Simulation summary

At the r2SCAN with HSE06 band edges level, K on Er's site in K4Er3ScO8 [R-3m] (in the growth that favours it most) (remark: further charges may be stable) shows a charge-state -1 formation energy (EF at the VB maximum) of 3.71 eV and a charge-state -2 formation energy (EF at the VB maximum) of 5.43 eV.